Simulation summary

r2SCAN gives Mn substituting for Zn in CdZnTe2 [R3m] (25% Mn) a theoretical largest spacing between adjacent energy levels near the Fermi level of 1.068 eV and a theoretical HOMO-LUMO energy gap ΔEHL of 1.068 eV.

WC gives silicon-site gallium (Ga_{Si}) (next to 1 Si and 3 Sn) in ordered Si₀.₅Sn₀.₅ [No. 156] (1 in 12) a D(E) averaged from about 0.4 eV below to about 0.4 eV above EF of 0.158 states/eV per atom.